Formula & Space group & System & Method & Remark & Result \\
\hline
In2PbRb2Sn & P4mm, no. 99 & - & DFT-r2SCAN & - & lowest Γ-point phonon frequency excluding acoustic modes (imaginary reported as negative) 25.95 cm-1 \\
LaPd2Ti & P4/mmm, no. 123 & on the lattice of LaScPd2 & DFT-r2SCAN & doubtful & Fermi velocity averaged over the Fermi surface 3.222 10⁵ m/s \\
BaHfP2 & C2/m, no. 12 & - & DFT-HSE06 & - & average volume per atom 24.5 Å^3/atom \\
K3ScNb2O8 & P-3m1 & - & DFT-HSE06 & - & theoretical energy band gap 5.59 eV \\
CdHgS3SeZn2 & Pm, no. 6 & +2.4% biaxial strain in the (001) plane & DFT-r2SCAN & - & E_strain 8.133 meV atom⁻¹; direction-averaged in-plane stress σ_ip (positive for tension) 2.317 GPa \\
CuPd2Sn4 & R-3m, no. 166 & at 4 GPa & DFT-r2SCAN & without LO-TO splitting & top zone-centre optical mode 234 cm-1 \\
PtSn2S5Se & P3m1 & - & HSE06+D3(BJ) & - & average volume per atom 20.7 Å^3/atom \\
InBNAs & Amm2 & - & vdW-DF & - & electron effective mass 0.24 mₑ \\
double perovskite Ba2O6SbSc & - & - & HISS+SOC & - & average volume per atom 13.6 Å^3/atom \\
Al3AsSb2 & P3m1 & - & DFT-PBEsol & - & lowest Γ-point phonon frequency excluding acoustic modes (imaginary reported as negative) 44.60 cm-1; average lattice thermal conductivity at 300 K 27.24 W/m-K; lattice thermal conductivity κ_L along c at 300 K 24.24 W/m-K; mean phonon thermal conductivity κ_ph at 300 K, excluding phonon-isotope scattering 27.66 W/m-K \\
HfMgO6ScY & R3, no. 146 & -3.6% biaxial strain in the (0001) plane, other dimensions held & DFT-r2SCAN & - & mean nearest-neighbour distance 2.014 Å; minimum first-shell distance around Hf 2.001 Å; distance from Hf to its farthest first-shell neighbor 2.122 Å \\
VMoN & Imma & - & SevenNet-l3i5 (machine-learned potential) & doubtful: it relaxed to a cell whose proportions differ from the given one's by over 8% & formation energy per atom -0.62 eV per atom \\
B2S6SnTi & R-3, no. 148 & -0.5% biaxial strain in the (0001) plane & GLLB-SC & - & theoretical energy band gap 0.89 eV \\
Zr3S4Te2 & P-3m1 & - & DFT (LDA) & - & average volume per atom 23.4 Å^3/atom \\
Pd3Ti4V & P4/mmm, no. 123 & - & HISS & - & density of states within about 0.2 eV of the Fermi energy 0.732 states/eV per atom \\
Ga3PdSr2 & Pmm2, no. 25 & - & DFT-HSE06 & - & theoretical energy band gap 0.00 eV \\
HfPtGa & P-6m2 & - & DFT-r2SCAN & - & density of states within about 0.2 eV of the Fermi energy 0.581 states/eV per atom; Fermi velocity averaged over the Fermi surface 4.695 10⁵ m/s \\
LiYS2 & P4/mmm & - & WC & - & theoretical smallest valence-to-conduction band gap at the same k-point 0.400 eV \\
Hg7S2Se2Te3 & R3m, no. 160 & - & DFT-PBEsol & - & formation energy per atom -0.15 eV per atom \\
MgS2Se2Sn3 & R3m, no. 160 & - & DFT-r2SCAN & - & theoretical energy band gap 0.00 eV \\
ordered Sn0.375Ge0.625 & P-4m2, no. 115 & +1.5% biaxial strain in the (110) plane, other dimensions held & DFT-PBEsol & - & theoretical energy band gap 0.00 eV \\
NbPtTa2 & Fm-3m, no. 225 & - & rev-vdW-DF2 & - & density of states within about 0.2 eV of the Fermi energy 0.992 states/eV per atom; Fermi velocity averaged over the Fermi surface 3.468 10⁵ m/s \\
Al4GaPt & P4/mmm, no. 123 & - & DFT-HSE06 & - & formation energy per atom -0.56 eV per atom \\
AgF2 & P21/c & -0.5% biaxial strain in the (001) plane & DFT-r2SCAN & - & density of states within about 0.2 eV of the Fermi energy 0.428 states/eV per atom; E_strain 0.039 meV atom⁻¹; direction-averaged in-plane stress σ_ip (positive for tension) -0.101 GPa \\